r2SCAN+rVV10 gives Li(110) [Im-3m] on ZrMo2(110) [Fd-3m], lattice match 3 a work per unit area to separate the interface into two free surfaces of 2.15 J/m2, a shortest nearest-neighbour distance across the interface of 2.72 Å and a contact potential difference (CPD) of -0.924 eV.

r2SCAN+rVV10 gives Rh(111) [Fm-3m] on Sc2O3(100) [Ia-3] a shortest nearest-neighbour distance across the interface of 2.06 Å and a dipole-induced potential shift at the interface of 0.644 eV.

HSE06 with spin–orbit coupling gives Si/Si0.9375Sn0.0625 on Si(001) a conduction band offset of Si0.9375Sn0.0625 with respect to Si of -0.0196 eV, a valence band offset of Si with respect to Si0.9375Sn0.0625 of -0.257 eV, a theoretical band gap Eg of Si of 1.12 eV and a theoretical band gap Eg of Si0.9375Sn0.0625 of 0.846 eV.

r2SCAN+rVV10 predicts that PtP2(110) [Pa-3] on Ge3N4(10-10) [P31c] has a work per unit area to separate the interface into two free surfaces of 2.20 J/m2, a shortest nearest-neighbour distance across the interface of 1.70 Å and a dipole-induced potential shift at the interface of -0.0599 eV.